DFT results

## NaP15 (P-1)
r2SCAN+rVV10 shifted to the HSE06 gap results
computed optical absorption onset relative to E_g: 0.28 eV
energy at which direct absorption first reaches 10 per micrometre: 2.63 eV
direct optical absorption coefficient α at λ = 589 nm: 0.00 per μm
photovoltaic efficiency limit of a 0.5 μm film from direct optical transitions: 14.2 %

## Rb2TiI4Br2 (C2/m)
r2SCAN+rVV10 shifted to the HSE06 gap results
computed optical absorption onset relative to E_g: 0.07 eV
energy at which direct absorption first reaches 10 per micrometre: 2.12 eV

## C12H8Hg2I4N6 (P-1)
r2SCAN+rVV10 shifted to the HSE06 gap results
computed optical absorption onset relative to E_g: 0.10 eV
energy at which direct absorption first reaches 10 per micrometre: 3.62 eV
direct optical absorption coefficient α at λ = 589 nm: 1.9 per μm
photovoltaic efficiency limit of a 0.5 μm film from direct optical transitions: 19.0 %

## PuSeBr (Pmmn)
r2SCAN+rVV10 shifted to the HSE06 gap results
computed optical absorption onset relative to E_g: 0.30 eV
energy at which direct absorption first reaches 10 per micrometre: 3.10 eV
direct optical absorption coefficient α at λ = 589 nm: 0.00 per μm
photovoltaic efficiency limit of a 0.5 μm film from direct optical transitions: 8.8 %